DFT results

reaction Cu(hfac)2* + H* → Cu(hfac)* + Hhfac* on Cu(111), Hhfac: hexafluoroacetylacetone (enol), hfac: hexafluoroacetylacetonate by RPBE//rev-vdW-DF2 (remark: this method puts whole depositions too far uphill) => reaction energy relative to isolated adsorbed species, without coadsorbate interactions -0.54 eV
the reaction SiI3* → SiI2* + I* on Co/Si-terminated CoSi(100) precovered with 7.7 O per nm², 1.17 nm² cell by harmonic transition-state theory on r²SCAN+rVV10//rev-vdW-DF2 (remark: the same calculation in rev-vdW-DF2 missed its lab check on clean surfaces' barriers; the surface itself rearranges; the energy of spin polarization is rev-vdW-DF2's; the layer rearranges into a lower form than its reference; the layer has a lower arrangement that the search missed; the saddle has no imaginary mode on a rigid slab; counts from the reactant's rearranged layer; the slab's lower magnetic state isn't used) => lg(k_fwd/s⁻¹) at 200 °C 9.9, lg(k_fwd/s⁻¹) at 300 °C 10.4, lg(k_fwd/s⁻¹) at 400 °C 10.7
gas-phase addition MoO2(acac)2 + SiH2Cl2 → MoO(SiH2ClO)(acac)2Cl, acac: acetylacetonate by transition-state theory with Eckart tunneling on ωB97M-V//ωB97X-D3(BJ) (remark: not checked against measurements; part of the path wasn't followed, so the barrier may be higher; may be far slower at low pressure) => log10 of the reaction efficiency k/k_coll at 100 °C in the high-pressure limit -13.8, log10 of the reaction efficiency k/k_coll at 200 °C in the high-pressure limit -12.4, log10 of the reaction efficiency k/k_coll at 300 °C in the high-pressure limit -11.4, log10 of the reaction efficiency k/k_coll at 400 °C in the high-pressure limit -10.7
rutile (TiO2), molybdenum at the titanium position (Mo_Ti), charge 0, spin 1, about C2h symmetry, nucleus: Ti with 6 O at 1.93 to 1.98 Å, 3.58 Å from the atom with the most spin, mean of 2 alike by hybrid DFT (HSE06) (remark: not checked against measurements) => ⁴⁷Ti quadrupolar coupling constant -13.7 MHz, EFG asymmetry parameter η 0.40
SiF2I2* → SiFI2* + F* on the Mo/Si-terminated (110) surface of tetragonal MoSi2 by harmonic transition-state theory on rev-vdW-DF2 (remark: this method missed its lab check on barriers; the barrier may be too low, as DFT didn't follow the whole path) => lg(k_fwd/s⁻¹) at 200 °C 4.6, lg(k_fwd/s⁻¹) at 300 °C 6.0, lg(k_fwd/s⁻¹) at 400 °C 7.0, common logarithm of the rate constant of the back reaction in s⁻¹ per site, at 300 °C and unit coverages 2.3, log10 of the reactive sticking probability at 300 °C 0.0
bare Ni(111) substrate, ordered monolayer of the phosphonic acid C18H39O3P (R-PO(OH)2 → RPO3H* + ½ H2, R = octadecyl), surface density 4.81 molecules per nm², 1 in each cell by rev-vdW-DF2 (remark: not checked against measurements; uncertain by about 0.2 μB) => coating-induced spin moment change of the ferromagnetic slab 0.2 μB per molecule
amorphous In-Zn oxide (In:Zn = 1:3), Zn atom (bonded to 5 O; 2.50 Å from the defect) at interstitial H (charge -1; as a hydroxyl; nearest metals Zn at 2.3 Å, Zn at 2.4 Å, Zn at 2.5 Å, Zn at 2.5 Å and Zn at 2.5 Å) by DFT (r2SCAN) (remark: such values missed their lab check; a learned potential made the glass; it may ionize in a larger cell; metals trap two of the electrons, and in HSE06 such forms are almost never as stable as charge +1) => ⁶⁷Zn quadrupole coupling constant (C_Q) 19.3 MHz, EFG asymmetry parameter η 0.35
gas-phase silylation Pt(CH3)2(1,5-C8H12) + SiH2Cl2 → Pt(SiHCl2)(CH3)(1,5-C8H12) + CH4, cod: 1,5-cyclooctadiene by r²SCAN-D4//ωB97X-D3(BJ) (remark: not checked against measurements) => H(TS) − ΣH(isolated starting reactants) at 298 K for step 1 of 2 on the singlet path 45.7 kJ/mol
Bi on W's site in amorphous W39Si23N38, mean over sites by PBEsol on r²SCAN geometries (remark: not checked against measurements; a learned potential made the glass; some hops end in hardly any well; sites were chosen for an easy hop of the host's atom) => vacancy exchange barrier with a neighboring W vacancy 1.36 eV
Si(100)-(2×1) fully terminated by H–Si–Si–NH2 dimers, all oriented the same way along the row, reaction N-H* + Sn(NMe2)4 → N-Sn(NMe2)3* + HNMe2 (first ligand exchange), 1.18 nm² surface cell by HSE06-D3(BJ)//r²SCAN+rVV10 (remark: r2SCAN+rVV10 missed its lab check on barriers) => transition-state energy above the adsorbed reactants 0.53 eV, E_TS relative to the separated reactants -0.35 eV, E_a,rev (from adsorbed products) 0.47 eV, overall barrier height including desorption, max(E_j − E_i) over all states i and later states j 0.53 eV
hydroxylated α-Al2O3(0001) termination with 15.3 μ-OH/nm², surface O atom (bonded to 2 Al, and to Si of the adsorbate; 0.1 Å above the adsorbate-free surface's top heavy atom; one of 2 alike) beside the adsorbed product of the step O-H* + O-Si(SiCl3)Cl2* → (O)2Si(SiCl3)Cl* + HCl (earlier: Si2Cl6 binds at O-H and loses Cl as HCl; SiCl3 = trichlorosilyl), coverage = 0.73/nm2 by HSE06 ΔSCF on r²SCAN+rVV10 geometries (remark: its lab check passed, but had no case like this; the product may have lower forms) => O 1s core-level binding energy (CLBE, from the surface's pre-adsorption vacuum level, aligned to one measured peak) 534.98 eV, XPS chemical shift of O 1s from the substrate component 0.83 eV
V_GaH_3 near the interface of amorphous Al2O3 on amorphous InGaZnO4, within non-crystalline InGaZnO4, 2.2 Å from interface no. 1 by HISS (remark: one site in one model; a metastable level in HSE06; the glass itself may hold the carrier; includes a wider rearrangement of the stack; the same calculation in HSE06 missed its lab check) => (+2/+1) charge transition level above the a-InGaZnO4 VBM 2.80 eV